Simulation summary

According to r²SCAN on r²SCAN+rVV10 geometries, an S atom (bonded to 2 O, and to Mo of the surface) of intact adsorbed SO2 on bare Mo(110) surface (coverage = 0.89/nm2) (remark: at best metastable, as a reacted form is lower) has an atoms-in-molecules (AIM) charge on S in the ground state of 0.97 e, a Q_Bader of S (final state, incl. core-hole charge) of 0.49 e and a number of electrons gained by the adsorbate on core-hole formation from Bader analysis, which overestimates the charge transfer of 0.97.
At the DFT-r2SCAN level, the F_i–S_C center in 4H-SiC (4H polytype, charge +1, on the C site with 4 Si at 1.88 to 1.90 Å, atom: S with 4 Si at 2.10 to 2.25 Å and 1 F at 2.23 Å, part of the defect) shows a QTAIM atomic charge of S in the ground state of -1.54 e.